First-principles data

dissociative ionization of gaseous RhCl2(NH2) by electron impact to give RhCl2 + NH2⁺ + 2 e⁻
functional: ωB97M-V//ωB97X-D3(BJ)
remark: not checked against measurements; unsure, as CCSD(T) disagrees; a ground state's spin is unsure
thermochemical threshold energy at 0 K: 13.06 eV

the gas-phase dissociative ionization e⁻ + AlMe2Et → AlMeEt + CH3⁺ + 2 e⁻
functional: ωB97M-V//ωB97X-D3(BJ)
remark: not checked against measurements
thermochemical threshold energy at 0 K: 13.35 eV

the gas-phase dissociative electron attachment e⁻ + BCl2(NHMe) → BCl2 + NHMe⁻
functional: B2GP-PLYP-D3(BJ)//ωB97X-D3(BJ)
remark: not checked against measurements
thermochemical threshold energy at 0 K: 5.21 eV

gas-phase dissociative electron attachment e⁻ + SnMe2(OMe)2 → SnMe(OMe)2⁻ + CH3
functional: ωB97M-V//ωB97X-D3(BJ)
remark: not checked against measurements
thermochemical threshold energy at 0 K: 0.46 eV

gas-phase dissociative electron attachment e⁻ + Ti(NMe2) → Ti + NMe2⁻
functional: B2GP-PLYP-D3(BJ)//ωB97X-D3(BJ)
remark: not checked against measurements; a ground state's spin is unsure
thermochemical threshold energy at 0 K: 2.28 eV

dissociative electron attachment to gas-phase YCl3(NH3) producing YCl3⁻ and NH3
functional: ωB97M-V//ωB97X-D3(BJ)
remark: not checked against measurements
thermochemical threshold energy at 0 K: 0.02 eV

the gas-phase dissociative electron attachment e⁻ + HfCpBr2 → HfBr2⁻ + Cp
functional: B2GP-PLYP-D3(BJ)//ωB97X-D3(BJ)
remark: not checked against measurements
thermochemical threshold energy at 0 K: 3.41 eV

gas-phase ion-pair formation e⁻ + Ir(hfac)(C2H4)2 → Ir(hfac)(C2H4)⁻ + C2H4⁺ + e⁻, hfac: hexafluoroacetylacetonato
functional: r2SCAN-D4//ωB97X-D3(BJ)
remark: not checked against measurements
thermochemical threshold energy at 0 K: 10.45 eV

the gas-phase dissociative ionization e⁻ + Co(CO)(NO) → Co(CO) + NO⁺ + 2 e⁻
functional: ωB97M-V//ωB97X-D3(BJ)
remark: not checked against measurements; spin-contaminated
thermochemical threshold energy at 0 K: 11.24 eV

gas-phase dissociative ionization e⁻ + FeCpMe(CO) → FeCpMe + CO⁺ + 2 e⁻
functional: PBE0-D3(BJ)//ωB97X-D3(BJ)
remark: not checked against measurements; a structure keeps a stray imaginary mode
thermochemical threshold energy at 0 K: 14.70 eV

gas-phase ion-pair formation e⁻ + AlMe2(GeH3) → AlMe2⁺ + GeH3⁻ + e⁻
functional: B2GP-PLYP-D3(BJ)//ωB97X-D3(BJ)
remark: not checked against measurements
thermochemical threshold energy at 0 K: 7.57 eV

the gas-phase dissociative ionization e⁻ + SiF3(OH) → SiF3⁺ + OH + 2 e⁻
functional: r2SCAN-D4//ωB97X-D3(BJ)
remark: not checked against measurements
thermochemical threshold energy at 0 K: 14.94 eV

the gas-phase dissociative electron attachment e⁻ + RuOCl2 → RuCl2 + O⁻
functional: PBE0-D3(BJ)//ωB97X-D3(BJ)
remark: not checked against measurements; a ground state's spin is unsure
thermochemical threshold energy at 0 K: 2.68 eV

dissociative electron attachment to gas-phase TiCl(NH2) yielding Cl⁻ and Ti(NH2)
functional: PBE0-D3(BJ)//ωB97X-D3(BJ)
remark: not checked against measurements
thermochemical threshold energy at 0 K: 1.47 eV

dissociative electron capture by gaseous GeCl3(OH) to give GeCl2(OH)⁻ and atomic chlorine
functional: B2GP-PLYP-D3(BJ)//ωB97X-D3(BJ)
remark: not checked against measurements
thermochemical threshold energy at 0 K: 0.36 eV

gas-phase dissociative electron attachment e⁻ + PHMe → PH⁻ + CH3
functional: r2SCAN-D4//ωB97X-D3(BJ)
remark: not checked against measurements
thermochemical threshold energy at 0 K: 1.74 eV

the gas-phase dissociative ionization e⁻ + MnH(CO)4 → Mn(CO)4⁺ + H + 2 e⁻
functional: B2GP-PLYP-D3(BJ)//ωB97X-D3(BJ)
remark: not checked against measurements; a ground state's spin is unsure
thermochemical threshold energy at 0 K: 10.76 eV

dissociative electron capture by gaseous SiH2F to give SiHF⁻ and atomic hydrogen
functional: CCSD(T)//ωB97X-D3(BJ)
remark: not checked against measurements
thermochemical threshold energy at 0 K: 1.77 eV

electron-impact cracking of TiI4 gas to TiI3⁺ + I + 2e⁻
functional: ωB97M-V//ωB97X-D3(BJ)
remark: not checked against measurements; includes a large, rough spin-orbit shift
thermochemical threshold energy at 0 K: 10.65 eV

the gas-phase dissociative ionization e⁻ + NbFCl → NbF⁺ + Cl + 2 e⁻
functional: r2SCAN-D4//ωB97X-D3(BJ)
remark: not checked against measurements
thermochemical threshold energy at 0 K: 12.50 eV

gas-phase dissociative ionization e⁻ + Al(CH2Ph)Cl2 → AlCl2 + CH2Ph⁺ + 2 e⁻
functional: B2GP-PLYP-D3(BJ)//ωB97X-D3(BJ)
remark: not checked against measurements
thermochemical threshold energy at 0 K: 10.13 eV

H⁻ + CF3CH(O)CF3⁺ (rearranged) ion-pair channel of gas-phase (CF3)2CHOH under electron impact, parent molecule: hexafluoroisopropanol
functional: PBE0-D3(BJ)//ωB97X-D3(BJ)
remark: not checked against measurements
thermochemical threshold energy at 0 K: 12.07 eV

polar dissociation of an isolated Ir(OAc)3 molecule to Ir(OAc)2⁺ and OAc⁻ by electron impact
functional: r2SCAN-D4//ωB97X-D3(BJ)
remark: not checked against measurements
thermochemical threshold energy at 0 K: 8.10 eV

reaction HCNH(g) + e⁻ → NH(g) + CH⁻(g), parent molecule: iminomethyl radical
functional: PBE0-D3(BJ)//ωB97X-D3(BJ)
remark: not checked against measurements
thermochemical threshold energy at 0 K: 5.72 eV

gas-phase dissociative electron attachment e⁻ + Ru(acac) → Ru⁻ + acac, acac: acetylacetonato
functional: B2GP-PLYP-D3(BJ)//ωB97X-D3(BJ)
remark: not checked against measurements; a ground state's spin is unsure; an atom's spin-orbit lowering may be too small
thermochemical threshold energy at 0 K: 2.52 eV

the gas-phase dissociative electron attachment e⁻ + SiEt(OMe)3 → Si(OMe)3⁻ + C2H5
functional: B2GP-PLYP-D3(BJ)//ωB97X-D3(BJ)
remark: not checked against measurements
thermochemical threshold energy at 0 K: 2.59 eV

electron-impact cracking of SF5 gas to SF4⁺ + F + 2e⁻
functional: r2SCAN-D4//ωB97X-D3(BJ)
remark: not checked against measurements
thermochemical threshold energy at 0 K: 13.45 eV

gas-phase dissociative electron attachment e⁻ + ZrCl4(NHMe2) → ZrCl3(NHMe2)⁻ + Cl
functional: PBE0-D3(BJ)//ωB97X-D3(BJ)
remark: not checked against measurements; a ground state's spin is unsure
thermochemical threshold energy at 0 K: 4.01 eV

gas-phase dissociative electron attachment e⁻ + SiF(NHMe) → Si(NHMe)⁻ + F
functional: r2SCAN-D4//ωB97X-D3(BJ)
remark: not checked against measurements; a ground state's spin is unsure
thermochemical threshold energy at 0 K: 6.00 eV

gas-phase dissociative electron attachment e⁻ + GaMe(nPr) → Ga(nPr) + CH3⁻
functional: CCSD(T)//ωB97X-D3(BJ)
remark: not checked against measurements
thermochemical threshold energy at 0 K: 1.37 eV

dissociative electron capture by gaseous PO2I to give POI⁻ and atomic oxygen
functional: ωB97M-V//ωB97X-D3(BJ)
remark: not checked against measurements
thermochemical threshold energy at 0 K: 3.24 eV

gas-phase dissociative electron attachment e⁻ + V(NMe2)4 → V(NMe2)3⁻ + NMe2
functional: ωB97M-V//ωB97X-D3(BJ)
remark: not checked against measurements
thermochemical threshold energy at 0 K: 2.24 eV